Calculated properties

1. low-density a-InGaZnO₄ (ρ = 4.75 g/cm³), O atom (bonded to 3 In; to 3 In and 1 Zn without the defect; 2.72 Å from the defect) at an O vacancy holding one H (charge -1; as H on metal; the missing O was bonded to 1 In, 2 Ga and 1 Zn; nearest metals Ga at 1.9 Å, Ga at 2.2 Å, In at 2.3 Å, Ga at 2.9 Å and Zn at 3.0 Å): DFT (r2SCAN) (remark: not checked against measurements; a learned potential made the glass; metals trap two of the electrons, and in HSE06 such forms are almost never as stable as charge +1; without the cell's charged background, about 0.2 eV higher per unit of positive charge; with the core hole its sign may differ) O 1s binding energy shift in the initial-state approximation, relative to the O mean in the pristine film -0.45 eV, initial-state oxygen 1s core-electron binding energy minus that of the same atom without the defect -0.55 eV